LAK ΔSCF on r2SCAN geometries run on amorphous In-Ga-Zn-O (In:Ga:Zn = 1:1:4), O atom (neighbours Ga at 1.82 Å (which has 4 O), Zn at 1.89 Å (4 O), Zn at 1.94 Å (4 O)), defect-free quenched configuration #4 (remark: not checked against measurements; a learned potential made the glass) finished: core-level O 1s binding-energy shift (relative to its element's mean in the defect-free film) = -0.12 eV